crystal, symmetry, case, theory, instantaneous local magnetic moment along one axis from DMFT on the frontier bands [μ_B]
lithium rhodate(IV), C2/m, "u: 2.2, j: 0.19, bands: r2scan, kelvin: 600", r2SCAN+DMFT on the frontier bands at 600 K with U = 2.2 eV and J = 0.19 eV, 1
Al2VO5, Cmcm, "bands: r2scan, kelvin: 600", r2SCAN+DMFT on the frontier bands at 600 K, 1